PBEsol ΔSCF on HSE06 geometries predicts that an O atom (bonded to 1 H at 1.00 Å, 1 Al at 1.74 Å and 1 In at 2.13 Å; bonded to the added H; 2.1 Å into the amorphous InGa3Zn2O8 from the interface) at N on O's site with added H (charge +6; 1.6 Å into the amorphous InGa3Zn2O8 from the interface) in a stack of amorphous Al2O3/amorphous InGa3Zn2O8 heterostructure (remark: atoms' shifts narrowly missed their lab check; one small model of the interface; includes a wider rearrangement of the stack; an unsure alignment) has an O 1s core-level shift relative to the same atom in the defect-free structure of 2.27 eV, an initial-state term of ΔEB(O 1s) relative to the same atom in the defect-free model of 1.65 eV and a final-state term of ΔEB(O 1s) relative to the same atom in the defect-free model of 0.62 eV.